Computed values

formula, symmetry, system, theory, remark, result
tetragonal TiGeO3, "I4/m, no. 87", -, DFT-HSE06, -, calculated least direct gap 3.07 eV; calculated band gap with spin-orbit coupling 3.07 eV; density 3.88 g/cm³; energy above competing phases 167 meV/atom
monoclinic OsPt15B16, "Cm, no. 8", dilute Os impurity, DFT-r2SCAN, -, heat of solution of the dopant 0.80 eV; heat of solution of the dopant at saturation 1.50 eV; change of volume by one atom of the dopant -1.0 Å³; binding energy of the dopant with a vacancy -0.05 eV
tetragonal MnRuSn4, "I422, no. 97", -, DFT-r2SCAN, with spin-orbit coupling, energy above competing phases 41 meV/atom
hexagonal U2Al, "P6/mmm, no. 191", -, DFT-r2SCAN, -, volume 18.3 Å³ per atom
hexagonal Hf5ZnSb3(10-10) surface, "P6_3/mcm, no. 193", -, DFT-r2SCAN, -, work function 4.20 eV
monoclinic Ta3VO8, "Cm, no. 8", -, DFT-r2SCAN, -, net magnetic moment 0.00 μB per atom
rhombohedral K4CdAs2, "R-3m, no. 166", -, DFT-HSE06, -, calculated least direct gap 1.29 eV; calculated band gap with spin-orbit coupling 1.19 eV; density 2.54 g/cm³; energy above competing phases -52 meV/atom
orthorhombic Lu3GeSe2(0 1 0) surface, "Immm, no. 71", -, r2SCAN+rVV10, -, work function 2.97 eV